First-principles data

HSE06 ΔSCF on r2SCAN+rVV10 geometries gives a C atom (bonded to 3 H and Al; one of 2 alike) of intact adsorbed AlMe2Cl on bare Si0.5Ge0.5(100), with buckled dimers (p(2×2)) (coverage 0.82 per nm²) (remark: its lab check passed, but had no case like this; one random arrangement of the alloy; at best metastable, as a reacted form is lower) a core-level C 1s binding energy (from the vacuum level of the adsorbate-free surface, calibrated to one measured line) of 288.30 eV.